## Sr6Al2O [Fm-3m]
HSE06 hybrid DFT results
remark: without LO-TO splitting
highest zone-center phonon frequency: 264 cm⁻¹

## MgRh6Pt [C2/m], 2.5 GPa
DFT (PBEsol) results
density of states within about 0.2 eV of the Fermi level: 1.155 states/eV per atom

## Cu3Al [P63/mmc], (10-10)-plane biaxial strain: -0.75%
r2SCAN meta-GGA results
density of states within about 0.2 eV of the Fermi level: 0.298 states/eV per atom
energy relative to the unstrained cell: 0.969 meV/atom
mean in-plane stress, positive in tension: -1.670 GPa

## BaSrIr2Rh4In8 [P2/m]
vdW-DF results
density of states within about 0.4 eV of the Fermi level: 0.536 states/eV per atom

## Hf3Nb3Ru4Ir2 [P4/mmm]
r²SCAN-L results
calculated band gap: 0.00 eV

## HfZrTa4Mo2C6 [Pm], (010)-plane biaxial strain: +0.75%
r2SCAN meta-GGA results
longest distance from Ta to its first shell of neighbours: 2.218 Å
strain normal to the (010) plane: -0.472 %

## Mg2FeH6 [Fm-3m], [110], [001] shear strain component = +6.75%
WC results
energy relative to the unstrained cell: 6.346 meV/atom
shear stress: 4.210 GPa

## Ba3ScCo2O9 [P-3m1]
HSE06 hybrid DFT results
calculated band gap: 0.00 eV